Calculations on a neutral B atom interacting with a neutral Ta atom in vacuum (head-on approach along the lowest potential curve found, at the stated c.m. energy) with scalar-relativistic Hartree-Fock (remark: not checked against measurements) yield a distance of closest approach (at 1000 eV) of 0.4139 Å and a distance of closest approach (at 3000 eV) of 0.2697 Å.